crystal	symmetry	case	functional	calculated largest spacing between adjacent energy levels near the Fermi level [eV]	calculated gap between the highest occupied and lowest unoccupied levels [eV]
SnZnSe2	P63mc	neutral Sn vacancy, 32-atom cell	HSE06+D3(BJ)	0.866	0.000
monoclinic Ga₅AlN₂P₄	Cm	oxygen substitutional on nitrogen (ON) (site 1 of 2), 1 out of 6	r²SCAN	0.703	0.000